Calculated properties

Calculations on a surface O atom (bonded to H and Hf, and to Ge of the adsorbate; 0.2 Å above the adsorbate-free surface's top heavy atom) beside intact adsorbed GeCl4 on OH-terminated m-HfO2(-111) (terminal OH: 2.3 nm⁻², bridging OH: 2.3 nm⁻²) (θ = 0.76 nm⁻²) with r²SCAN+rVV10 (remark: at best metastable, as a reacted form is lower) yield a bond length O-H of 0.96 Å, a bond length O-Hf of 2.15 Å and a bond length O-Ge (to the adsorbate) of 1.91 Å.
Calculations on an O atom (in OH; bonded to H, and to 3 Zn of the surface) of reacted HCOOH (split into OH (on Zn) and CHO (on O and Zn)) on hydroxylated wurtzite ZnO(0001) (5.6 bridging OH/nm²) (θ = 0.92 nm⁻²) with r²SCAN+rVV10 (remark: the slab has an unscreened polarization field; other products may be lower) yield a bond length O-H of 0.96 Å, a shortest bond length O-Zn (to the surface) of 2.11 Å, a longest bond length O-Zn (to the surface) of 2.16 Å and a height above the adsorbate-free surface's top heavy atom of 0.0 Å.